Computed values

At the r2SCAN+rVV10 level, triclinic Be₂LiNaN₂ (P1̄, no. 2) shows a bulk modulus B of 89 GPa. According to DFT (PBE), tetragonal cesium tetrafluoroaluminate (CsAlF₄) (I4₁/a, no. 88) has a ρ of 3.06 g/cm3, an energy relative to competing phases of 16 meV per atom and an energy of cohesion of 4.79 eV atom⁻¹. According to r2SCAN with spin-orbit coupling in second variation, hexagonal In₃FeO₆ (P6̄m2, no. 187) has a MAE per unit volume K from r2SCAN of 0.57 MJ/m³, a r2SCAN MAE per magnetic atom of 0.453 meV and an orbital magnetic moment of the most magnetic atom (r2SCAN) of 0.015 μ_B. At the DFT (PBEsol) level, tetragonal CuCr₂H₂ (I4/mmm, no. 139) shows a maximum local moment m_max of 1.42 μ_B, a magnetisation μ_0M of 0.00 T, an absolute value of the spin polarization at E_F of 0.0 % and an energy gain of the FM state over the most stable alternative spin configuration of -50 meV per magnetic atom. At the DFT (PBE) level, orthorhombic AlTi₂Sc (Cmcm, no. 63) shows a mean atomic volume of 18.3 Å^3/atom. According to r2SCAN meta-GGA, rhombohedral GaCd₃Au₃ (R3̄c, no. 167) (no spin) has a ρ of 11.93 g/cm3, an energy of cohesion of 2.43 eV atom⁻¹ and a total DOS at the Fermi energy of 0.28 per eV per atom. According to HSE06 hybrid DFT, tetragonal BeLi₂GeO₄ (I4̄, no. 82) has a computed minimum vertical gap between the valence and conduction bands of 6.56 eV. According to DFT (PBE), WIrSi (Pnma) has a ρ of 15.56 g/cm3, an energy relative to competing phases of 80 meV per atom, an energy of cohesion of 7.14 eV atom⁻¹ and a total DOS at the Fermi energy of 0.45 per eV per atom. According to HSE06 hybrid DFT, rhombohedral calcium hexafluoroplatinate (CaPtF₆) (R3̄m, no. 166) has a computed minimum vertical gap between the valence and conduction bands of 4.95 eV and a ρ of 5.70 g/cm3. As measured, CaPtF6 (LiSbF6 type, R-3) has a density of 4.86 g/cm³ (powder). At the HSE06 hybrid DFT level, rhombohedral Dy₄Ba₃O₉ (R32, no. 155) (remark: 4f levels left out) shows a computed minimum vertical gap between the valence and conduction bands of 4.72 eV. At the r2SCAN+U+rVV10 level, triclinic Mn₄F₁₁ (P1, no. 1) shows a ΔE_f of -2.73 eV atom⁻¹. At the r2SCAN meta-GGA level, tetragonal VScSi (P4/nmm, no. 129) shows a ΔE_f of -0.69 eV atom⁻¹. According to LAK, orthorhombic calcium magnesium silicide (CaMgSi) (Pnma, no. 62) has a ΔE_f of -0.30 eV atom⁻¹. At the r2SCAN meta-GGA level, cubic ZnPd₂Zr (Fm3̄m, no. 225) shows a ΔE_f of -0.67 eV atom⁻¹. At the r2SCAN+rVV10 level, tetragonal CdPbCs₂Te₄ (I4̄2m, no. 121) shows a net magnetization of 0.00 μ_B/atom. According to HSE06 hybrid DFT, K4BeAs2 (R-3m) has a net magnetization of 0.00 μ_B/atom.